According to r2SCAN, La3SmNi4 (space group Pm) has a K<sub>0</sub> of 64 GPa.

According to r2SCAN, TaO(AsO4) (space group Pca21) has an atomic volume of 15.1 A^3/atom.

According to r2SCAN, monoclinic Ti<sub>4</sub>Sc<sub>5</sub>N<sub>7</sub> (space group #12) has a K<sub>0</sub> of 193 GPa.

At the r2SCAN level, Y2ZnAl3 (space group Fmmm) shows a K<sub>0</sub> of 76 GPa.

According to r2SCAN, trigonal CoFe<sub>5</sub>Sc<sub>3</sub>(11-21) (space group #164) has a surface formation energy of 2.25 J m-2.

According to r2SCAN, orthorhombic BiNiLi(101) (space group #62) (remark: on (101), nearest to Ni) has a r²SCAN barrier height E<sub>b</sub> for dissociative chemisorption of gaseous H<sub>2</sub> of 0.08 eV.

According to r2SCAN, LiAgB2S4 (space group I-4) has an atomic volume of 15.5 A^3/atom.

At the r²SCAN+U level, CoMn2O6 (space group P42/mnm) shows a density ρ of 5.42 g/cm³.

According to r2SCAN, the (0001) surface of V4C3S2 (space group P-3m1) has a surface formation energy of 0.04 J m-2.

At the r²SCAN+U+rVV10 level, cubic Fe<sub>5</sub>Tm<sub>3</sub>O<sub>12</sub> (space group #230) shows an atomic volume of 11.5 A^3/atom.

At the r2SCAN level, hexagonal Au<sub>3</sub>CuY<sub>4</sub>Si<sub>4</sub>(10-12) (space group #194) shows an electron work function of 3.18 eV.

According to r²SCAN+rVV10, Si24O47 (space group P2) has a formation energy of -2.98 eV/atom.